VMoSiO₅ [C2/c] by r²SCAN+U -> volume 11.8 Å³/atom